First-principles data

When an O vacancy with added 2 H (charge +4; 0.1 Å into the amorphous InGaZn4O7 from the interface; nearest its centre are O at 1.6 Å, Zn at 1.8 Å and O at 2.0 Å) in a stack of amorphous Al2O3 on amorphous InGaZn4O7 is calculated with PBEsol on HSE06 geometries (remark: atoms' shifts narrowly missed their lab check; one small model of the interface; includes a wider rearrangement of the stack; the passivant doesn't stay bonded at the defect), the initial-state Ga 2p BE with the defect minus that without it, for one atom 3.4 Å from the defect center is 1.07 eV, the initial-state O 1s BE with the defect minus that without it, for one atom 3.4 Å from the defect center is 1.02 eV, the initial-state Al 2p BE with the defect minus that without it, for one atom 4.0 Å from the defect center is 1.15 eV, the initial-state Ga 2p BE with the defect minus that without it, for one atom 4.0 Å from the defect center is 1.35 eV, the initial-state O 1s BE with the defect minus that without it, for one atom 4.3 Å from the defect center is 0.91 eV and the initial-state Al 2p BE with the defect minus that without it, for one atom 4.8 Å from the defect center is 1.32 eV.

We ran PBEsol on HSE06 geometries on an O vacancy (charge +2; 0.1 Å into the amorphous In3GaZn2O8 from the interface; nearest its centre are O at 1.6 Å, O at 1.7 Å and Ga at 1.9 Å) in a stack of amorphous Al2O3 on amorphous In3GaZn2O8 (remark: atoms' shifts narrowly missed their lab check; one small model of the interface; includes a wider rearrangement of the stack; atoms move off their sites) and found that its initial-state Ga 2p BE with the defect minus that without it, for one atom 3.4 Å from the defect center is 0.22 eV, its initial-state In 3d BE with the defect minus that without it, for one atom 3.4 Å from the defect center is 0.08 eV, its initial-state O 1s BE with the defect minus that without it, for one atom 3.5 Å from the defect center is 1.06 eV, its initial-state Zn 2p BE with the defect minus that without it, for one atom 3.6 Å from the defect center is 0.30 eV and its initial-state O 1s BE with the defect minus that without it, for one atom 3.6 Å from the defect center is 0.25 eV.